With binary-encounter-Bethe (BEB) theory on G0W0 levels//ωB97X-D3(BJ), we obtain for gaseous HfCl2(NH3) (name: amminedichlorohafnium) (remark: not checked against measurements; spin-contaminated) an electron collisional ionisation rate coefficient in a Maxwellian plasma with kT_e = 2 eV of 2.1e-15 m³/s, an electron collisional ionisation rate coefficient in a Maxwellian plasma with kT_e = 3 eV of 9.3e-15 m³/s, an electron collisional ionisation rate coefficient in a Maxwellian plasma with kT_e = 5 eV of 3.9e-14 m³/s and an electron collisional ionisation rate coefficient in a Maxwellian plasma with kT_e = 10 eV of 1.5e-13 m³/s.
With detailed balance with unit sticking on RPBE//rev-vdW-DF2, we obtain for AlCpCl2 adsorbed on Al-terminated NiAl(100) (remark: the same calculation in rev-vdW-DF2 missed its lab check on binding energies; an adsorbate's ring lies on the surface, and has nearly left its metal; some starts fell apart, so it may be short-lived) a log10 k_des (s⁻¹) at 200 °C of 0.6, a log10 k_des (s⁻¹) at 300 °C of 3.8 and a log10 k_des (s⁻¹) at 400 °C of 6.0.
With rev-vdW-DF2, we obtain for an ordered monolayer of the thiol C10H5F17S (R-SH → RS* + ½ H2, R = 1H,1H,2H,2H-perfluorodecyl) on bare W2N(001) crystallizing in the tetragonal β-Mo2N type (2.73 molecules per square nanometre, with 1 in the computational cell) a number of gauche defects in the tails of 0 per cell, an average number of molecule–surface bonds of 2 per molecule and an average S–W bond length (molecule–surface) of 2.52 Å.
With r2SCAN, we obtain for the recoil ejection of H from the surface of Si0.5Ge0.5(100)-(2×1), with one H on each dimer atom, then modified (added HF: 1.6 per nm²) (kick along the outward normal to the H atom, which has 1 H-Ge bond to the surface and is outermost, 1.22 nm² cell at 0 K) (remark: on a coarse k-mesh that may miss the band edges) a computed pre-recoil slab bandgap of 1.76 eV.
With B2GP-PLYP-D3(BJ)//ωB97X-D3(BJ), we obtain for the gas-phase ion-pair formation e⁻ + FeCp(SiH3)(CO) → Fe(SiH3)(CO)⁺ (rearranged) + Cp⁻ + e⁻ (remark: not checked against measurements; spin-contaminated; a ground state's spin is unsure) a reaction threshold energy from thermochemistry at 0 K of 9.30 eV.
With HSE06, we obtain for zinc substituting for aluminum near the interface of amorphous Al2O3 on amorphous InGaZnO4 (d = 1.3 Å from interface 2 into a-Al2O3, local coordination 4 × O) (remark: one site in one model; this method missed its lab check) an isotropic 17O hyperfine splitting constant of the atom bearing the most spin density, in the 0 charge state of -44.4 MHz.
Calculations on the reaction AlCH3(g) + H* → AlH(CH3)* (insertion in a surface bond) at a surface Al atom on H-covered AlN(0001) surface (3/4 ML H, 1.00 nm² supercell) with RPBE//r2SCAN+rVV10 (remark: not checked against measurements) yield an adsorption energy before reaction, E(adsorbed) − E(separated) of -2.58 eV and an overall reaction energy, from the separated reactants to the product of -2.00 eV.
Calculations on the Li_Ga–N_O pair in β-Ga2O3 in C2/m (charge +2, spin 1/2, on the Ga site with 4 O at a mean 1.84 Å and the O site with 3 Ga at a mean 1.87 Å, about C1 symmetry, nucleus: Ga with 6 O at 1.91 to 2.17 Å, 3.03 Å from the atom with the most spin) with DD-PBE0 on HSE06 geometries (remark: the isotropic part lacks core polarization) yield a gallium-69 contact hyperfine constant of 33.6 MHz and a b(⁶⁹Ga) (axial hf term, A∥ = a + 2b) of 4.17 MHz.